With AM05, we obtain for Li2BiAsO6 [R3, no. 146] (remark: doubtful: it includes the strain energy of another functional's geometry) a mixing energy relative to LiAsO3 and LiBiO3 in the R-3 structure of 14.27 meV/atom.